Simulation summary

Q: What does r²SCAN+rVV10 give for a 5-layer stack of WS2 in AbA BcB AbA BaB CbC stacking (sites labeled bottom to top, uppercase for anions and lowercase for cations)?
A: The distance between neighboring atomic planes at the interface of layers 1 and 2 from the bottom is 3.129 Å, the distance between neighboring atomic planes at the interface of layers 2 and 3 from the bottom is 3.120 Å, the distance between neighboring atomic planes at the interface of layers 3 and 4 from the bottom is 3.128 Å and the distance between neighboring atomic planes at the interface of layers 4 and 5 from the bottom is 3.128 Å.

Task: estimate the r²SCAN+rVV10 result for a 3-layer stack of MoS2 in AbA BcB AbA stacking (sites lettered from the bottom, anions in capitals).
Answer: distance between neighboring atomic planes at the interface of layers 1 and 2 from the bottom 3.102 Å and distance between neighboring atomic planes at the interface of layers 2 and 3 from the bottom 3.102 Å

Q: What does optB86b-vdW give for 5-layer WSe₂ with AbA BcB AbA BcB AbA stacking (sites labeled bottom to top, uppercase for anions and lowercase for cations) (remark: not checked against measurements)?
A: The distance between neighboring atomic planes at the interface of layers 1 and 2 from the bottom is 3.197 Å, the distance between neighboring atomic planes at the interface of layers 2 and 3 from the bottom is 3.198 Å, the distance between neighboring atomic planes at the interface of layers 3 and 4 from the bottom is 3.198 Å and the distance between neighboring atomic planes at the interface of layers 4 and 5 from the bottom is 3.197 Å.

Q: What does rev-vdW-DF2 give for a 5-layer stack of BN in Ab Ca Ab Ba Ac stacking (sites lettered from the bottom, anions in capitals) (remark: not checked against measurements)?
A: The distance between neighboring atomic planes at the interface of layers 1 and 2 from the bottom is 3.269 Å, the distance between neighboring atomic planes at the interface of layers 2 and 3 from the bottom is 3.259 Å, the distance between neighboring atomic planes at the interface of layers 3 and 4 from the bottom is 3.275 Å and the distance between neighboring atomic planes at the interface of layers 4 and 5 from the bottom is 3.269 Å.